crystal  case  theory  remark  ground-state intrinsic atomic orbital (IAO) charge on the oxygen atom [e]
HfO₂/SiO₂ on a (001)-oriented silicon substrate  O atom (bonded to 2 Si at 1.61 to 1.65 Å with an angle of 148°; 2.2 Å from the defect's centre; 1.1 Å into the amorphous SiO2 from the Si/SiO2 interface at the channel's upper face) at an O vacancy (charge 0; 0.1 Å into the amorphous SiO2 from the Si/SiO2 interface at the channel's upper face) in a stack  HSE06 hybrid DFT  one small model of the interface  -0.90